Calculated properties

* OH-terminated α-cristobalite SiO2(101) bearing 4.9 single Si–OH groups per square nanometer, O atom (in C4H10O2Sb; bonded to C and Sb) of the adsorbed product of the step O-H* + Sb(OEt)3 → O-Sb(OEt)2* + EtOH, surface coverage 0.61 nm⁻²: r2SCAN ΔSCF on r2SCAN+rVV10 geometries (remark: not checked against measurements; the product may have lower forms) initial-state part of the O 1s shift (relative to O bonded to C and Sb in gaseous Sb(OEt)3) 0.44 eV